Calculated properties

Crystal & Case & Method & Remark & O K-edge absorption onset at a cross section of 0.25 Mb [eV] & Centre of gravity of the oxygen K-edge X-ray absorption spectrum over 528–548 eV [eV] & E$_{peak}$ (O K-edge XAS, peak 1 of 3) [eV] & Photon energy of O K-edge absorption peak 2 of 3 [eV] & O K-edge XANES peak position (peak 3 of 3) [eV] \\
\hline
InGaZnO$_{4}$ (amorphous) & O atom (neighbours Zn at 1.97 Å (which has 4 O), Zn at 1.98 Å (4 O), In at 2.09 Å (5 O), Zn at 2.27 Å (4 O); 2.37 Å from the defect) at an O vacancy (charge 0; the missing O was bonded to 1 In and 3 Zn; nearest metals Zn at 1.7 Å, Zn at 1.9 Å, In at 2.0 Å, Zn at 2.5 Å and Ga at 3.5 Å), spectrum broadened by 1 eV, photon energies calibrated using the experimental ZnO peak & LAK with a full core hole on r2SCAN geometries & such values missed their lab check; a learned potential made the glass; it may ionize in a larger cell & 531.56 & 538.14 & 533.6 & 536.7 & 542.4 \\